monoclinic Ga<sub>2</sub>O<sub>3</sub>, complex of carbon incorporated on the oxygen sublattice and a hydrogen interstitial, at the O site with 3 Ga neighbors (average distance 1.91 Å), spin moment 1 μB in the 0 charge state and 0 μB in the -1 charge state | HSE06 hybrid DFT (remark: one charge is never the lowest (negative U); the host also self-traps holes; such energies were too low in their lab check) | vertical luminescence energy for valence-band hole capture, initial defect charge -1: 1.37 eV | vertical hole photoionization energy of the defect in charge state 0: 3.60 eV
zinc-blende GaAs in F-43m, interstitial Ru, net spin 0 μB at charge +2 and 1 μB at charge +1 | DD-r2SCAN (remark: such values missed their lab check) | vertical emission energy for radiative electron capture at charge state +2: 0.96 eV | Franck-Condon photoionization energy for electron release from charge +1: 1.32 eV | vertical hole photoionization energy of the defect in charge state +2: 0.39 eV
4H-SiC in P63mc, Sc on Si's site next to a vacancy of C, on the hexagonal site of C and the quasi-cubic site of Si, net spin 0 μB at charge +1 and 1 μB at charge 0 | DD-r2SCAN (remark: such values missed their lab check) | vertical emission energy for radiative electron capture at charge state +1: 1.39 eV | Franck-Condon photoionization energy for electron release from charge 0: 2.37 eV | vertical luminescence energy for valence-band hole capture, initial defect charge 0: 1.13 eV | vertical hole photoionization energy of the defect in charge state +1: 2.11 eV
HfZrO4 in Pc, vacancy of O next to interstitial H, on the O site with 1 Hf + 2 Zr neighbours at a mean 2.11 Å, net spin 0 μB at charge +1 and 1 μB at charge 0 | r2SCAN meta-GGA (remark: one charge is never the lowest (negative U); the host also self-traps holes; such energies were too low in their lab check) | vertical luminescence energy for valence-band hole capture, initial defect charge 0: 3.26 eV
o-HfO<sub>2</sub> in Pca2<sub>1</sub>, orthorhombic, silicon incorporated on the hafnium sublattice, M<sub>tot</sub> = 1 μ_B at q = +1, M<sub>tot</sub> = 0 μ_B at q = 0 | r2SCAN meta-GGA (remark: such energies were too low in their lab check) | vertical emission energy for radiative electron capture at charge state +1: 3.11 eV | vertical hole photoionization energy of the defect in charge state +1: 1.83 eV
anatase TiO<sub>2</sub>, copper incorporated on the titanium sublattice, M<sub>tot</sub> = 4 μ_B at q = +1, M<sub>tot</sub> = 3 μ_B at q = 0 | HISS (remark: the same atoms are lower as another defect; such values missed their lab check) | vertical emission energy for radiative electron capture at charge state +1: 1.92 eV
CdTe, nickel incorporated on the cadmium sublattice, M<sub>tot</sub> = 2 μ_B at q = 0, M<sub>tot</sub> = 1 μ_B at q = -1 | HSE06 hybrid DFT (remark: such energies were too low in their lab check) | vertical emission energy for radiative electron capture at charge state 0: 0.24 eV | Franck-Condon photoionization energy for electron release from charge -1: 0.57 eV | vertical luminescence energy for valence-band hole capture, initial defect charge -1: 0.94 eV | vertical hole photoionization energy of the defect in charge state 0: 1.27 eV
GaP, molybdenum incorporated on the gallium sublattice, M<sub>tot</sub> = 1 μ_B at q = 0, M<sub>tot</sub> = 0 μ_B at q = -1 | HISS (remark: such values missed their lab check) | vertical emission energy for radiative electron capture at charge state 0: 0.71 eV | Franck-Condon photoionization energy for electron release from charge -1: 0.89 eV | vertical luminescence energy for valence-band hole capture, initial defect charge -1: 1.65 eV | vertical hole photoionization energy of the defect in charge state 0: 1.83 eV